{"formula": "rutile tin(IV) oxide", "case": "Sn vacancy complexed with a Sb atom occupying a Sn lattice site, charge -2, spin 1/2, about C1 symmetry, nucleus: Sn with 6 O at 1.94 to 2.10 Å, 4.73 Å from the atom with the most spin", "xc": "r2SCAN on HSE06 geometries", "remark": "not fully relaxed; the isotropic part lacks core polarization", "¹¹⁹Sn isotropic hyperfine parameter [MHz]": 21.2, "anisotropic ¹¹⁹Sn hyperfine coupling constant b (A∥ = a + 2b) [MHz]": -1.93}